Simulation summary

O₂ adspecies on the Al termination of Ni₂Al₃(101̄1)
functional: optB88-vdW//rev-vdW-DF2
remark: the same calculation in rev-vdW-DF2 missed its lab check; some starts fell apart, so it may be short-lived
adsorption energy (negative values indicate binding): -4.12 eV
formation energy relative to H₂O(g) and H₂(g): 0.65 eV

β-Si₃N₄(0001) surface with 6.0 NH₂ and 6.0 NH groups per nm², etch step (*N)2SiF2 + HF(g) + H2O(g) → (*N)SiF3 + *NH + H2O(g) (HF breaking the Si-N back bond, with H2O as the proton's relay; once the site has reacted with 1 HF; the site also has a dative bond to *NH2), surface area of 1.50 nm² per cell
functional: ωB97M-V//r2SCAN+rVV10
remark: not checked against measurements; a better way to the gas may need less
desorption energy of the volatile product: 0.43 eV

corundum (Al₂O₃), pair made of a C-on-O substitution and an O-site vacancy, spin state with total moment 1 μB for defect charge +1 and 0 μB for defect charge 0, metastable form of the defect at charge +1
functional: HSE06
remark: such values missed their lab check
Franck–Condon shift dFC in charge state +1, from the geometry of charge state 0: 1.28 eV
Huang–Rhys factor for lattice relaxation after the charge-state change 0 → +1, evaluated in charge state +1: 19
ħΩ (charge +1, +1/0 configuration coordinate): 58 meV
Franck–Condon shift dFC in charge state 0, from the geometry of charge state +1: 1.25 eV
Huang–Rhys factor for lattice relaxation after the charge-state change +1 → 0, evaluated in charge state 0: 19
ħΩ (charge 0, +1/0 configuration coordinate): 57 meV

a-Ga₂O₃, O atom (bonded to 3 Ga; 3.24 Å from the defect) at an O vacancy holding one H (charge +1; as H on metal; the missing O was bonded to 3 Ga; nearest metals Ga at 1.6 Å, Ga at 2.8 Å, Ga at 3.0 Å, Ga at 3.1 Å and Ga at 3.3 Å)
functional: HSE06 on r2SCAN geometries
remark: such values missed their lab check; a learned potential made the glass
nuclear quadrupole coupling constant C_Q of ¹⁷O: 7.19 MHz

YAG (Y₃Al₅O₁₂) in Ia3̄d, no. 230, Ce-on-Y substitution
functional: DD-RSH-CAM
remark: a charge may not be stable; the carriers may be the host's own; a further charge may be stable; not checked against measurements
lower limit of the stable charge states: -1 e

gaseous SiMe2Br2, name: dibromodimethylsilane
functional: binary-encounter-Bethe (BEB) theory on G0W0 levels//ωB97X-D3(BJ)
remark: this method missed its lab check
maximum total electron ionization cross section σ_max: 18.0 Å²

face-centered cubic Co, substitutional Cd
functional: PBEsol
remark: the same calculation in RPBE missed its lab check
elastic dipole P, with Pij = P δij (positive for expansion of the host): 11.6 eV

HfZrO4 in Pc, C on O's site next to Y on Zr's site, polar orthorhombic phase, Hf and Zr in alternate (001) planes, charge +1, on the O site with 2 Zr at 2.04 to 2.16 Å and 1 Hf at 2.13 Å, atom: Hf with 6 O at 2.01 to 2.27 Å and 1 C at 2.11 Å, 2.1 Å from the defect
functional: r2SCAN
QTAIM atomic charge of Hf in the ground state: 2.44 e
defect-induced change in the Bader charge on hafnium: -0.22 e

short-circuited Ir(111)/Hf₀.₅Zr₀.₅O₂(111)/Ir(111) capacitor with the film in the ferroelectric Pca2_1 phase, 6 cation planes thick, ordered alloy, fcc Ir strained to fit the film, abrupt single-domain model, polarization counted from cubic fluorite, with 1 O removed for each outermost cation at its top interface, polarized toward the top interface
functional: LDA on r2SCAN+rVV10 geometries
remark: not checked against measurements
electric field in the film perpendicular to the interfaces (positive in the polarisation direction): -3.7 MV/cm

diamond cubic Si in Fd-3m, Se on Si's site next to interstitial H, charge 0, spin 1/2, about C3v symmetry, nucleus: Si with 1 H at 1.53 Å and 3 Si at 2.33 Å, 4.59 Å from the atom with the most spin
functional: PBEsol on HSE06 geometries
remark: the cell is far too small for this state; the isotropic part lacks core polarization
²⁹Si isotropic hyperfine coupling constant: -32.6 MHz
silicon-29 dipolar hyperfine coupling constant (A∥ − A_iso)/2: -0.20 MHz

SiH3N(CH3)2 adsorbed on Si-terminated NbSi2(10-12) precovered with 3.9 CH3O per nm², 1.53 nm² cell
functional: optB88-vdW//rev-vdW-DF2
remark: the same calculation in rev-vdW-DF2 missed its lab check on clean surfaces; an adsorbed state may be short-lived; it may split as it lands
change in adsorption energy relative to the clean surface (positive = weaker binding): 0.32 eV

praseodymium-doped HfO₂, antipolar orthorhombic phase (Pbca), 6.25% of cation sites doped, 1.56% of oxygen sites vacant as compensation, zero external stress, random alloy modelled by one Hf₃₀Pr₂O₆₃ SQS
functional: LDA
remark: not checked against measurements
pseudocubic lattice parameter, shortest axis: 4.993 Å
intermediate pseudo-cubic cell parameter: 5.040 Å
maximum pseudocubic lattice parameter: 5.199 Å

amorphous In-Ga-Zn oxide (In:Ga:Zn = 1:1:2), Zn atom (bonded to 4 O; 3.16 Å from the defect) at an O vacancy holding one H (charge +1; as H on metal; the missing O was bonded to 1 Ga and 3 Zn; nearest metals Zn at 1.8 Å, Zn at 1.8 Å, Zn at 2.2 Å, Ga at 2.7 Å and Zn at 3.3 Å)
functional: r2SCAN
remark: not checked against measurements; a learned potential made the glass; without the cell's charged background, about 0.2 eV higher per unit of positive charge; with the core hole its sign may differ
initial-state Zn 1s core-level binding energy shift relative to the Zn average in the defect-free film: -0.07 eV
Zn 1s BE shift (initial state only, same atom, defective minus pristine): 0.05 eV

(101) surface of α-cristobalite SiO₂ with 4.9 Q³ silanols/nm², band of the C-C stretch of CH3 bonded to C (mixed with the torsion of OH bonded to Si; the lower in wavenumber of 2 such; one mode per cell) at the reacting site after the step O-HfCl3* + tBuOH → O-HfCl2(OtBu)* + HCl (earlier: HfCl4 binds at O-H and loses Cl as HCl), in-plane cell area of 1.6 nm²
functional: PBEsol
remark: the product may have lower forms
mean internuclear distance r of the bonds taking part in the stretch: 1.521 Å

first intermediate in the aqueous cleavage of the Si-O bond of Si(OSiH3)2F-OSiH3 (a cluster model of SiO2) by NH2OH (by its O), 3 further explicit waters, etchant at 1 mol/L, associative path; at this point: adduct
functional: ωB97M-V/SMD//B3LYP-D4
Wiberg bond index of the Si–O bond to the leaving group: 0.69
charge of the central Si in Knizia's intrinsic atomic orbital scheme: 1.89 e
leaving-oxygen IAO charge: -1.02 e

amorphous oxide of In and Ga in the atomic ratio 1:2, O atom (bonded to 1 In and 2 Ga at 1.80 to 2.15 Å), defect-free quenched configuration #6
functional: LAK on r2SCAN geometries
remark: such values missed their lab check; a learned potential made the glass
nuclear quadrupole coupling constant C_Q of ¹⁷O: 5.12 MHz